Computed values

## NbSiC2 in R3m
GGA-PBE results
cell length a: 3.206 angstrom
unit-cell parameter c: 16.70 angstrom

## HfN3NbZr in Imm2, No. 44, neutral zirconium monovacancy, 30-atom cell, from the pure elements
MACE-MPA-0 (machine-learned potential) results
ΔEf: 2.45 eV

## orthorhombic GeN2Zn
GGA-PBEsol results
computed energy gap: 1.64 eV
lab value: band gap 3.3 eV (orthorhombic)

## AlGaP2 in R3m, No. 160, neutral phosphorus-on-aluminum antisite defect, 28-atom cell
GGA-PBE results
mean outward relaxation of the nearest neighbours around the defect: 0.047 angstrom
maximum change in position of a host atom: 0.089 angstrom